DFT results

Sc$_{2}$Cu$_{2}$In in P4/mbm, (100)-oriented surface, film thickness 10.7 Å by r2SCAN => theoretical band gap 0.00 eV
Mg2RhAl3 in P63/mmc by PBEsol => lowest optical phonon at the zone centre (negative if imaginary) 105.8 cm⁻¹